crystal, space group, system, theory, remark, result
Σ51 (551)[1-10] symmetric tilt grain boundary in rock-salt TaC, -, -, r²SCAN, -, smallest distance between two C atoms 1.41 Å; nearest-neighbour C–Ta spacing (minimum) 2.09 Å; smallest distance between two Ta atoms 2.76 Å
C (carbon), #227, "stretched along [111], otherwise unconstrained", r²SCAN, -, shortest C–C bond length at peak stress among bonds present in the unstrained crystal 1.54 Å; length of the longest original C–C bond at the stress maximum 1.79 Å
(10-15) TB in WC (WC type), -, -, r²SCAN, a lower structure may exist, smallest C-C interatomic spacing 1.47 Å; shortest C···W contact 2.06 Å; smallest W-W interatomic spacing 2.75 Å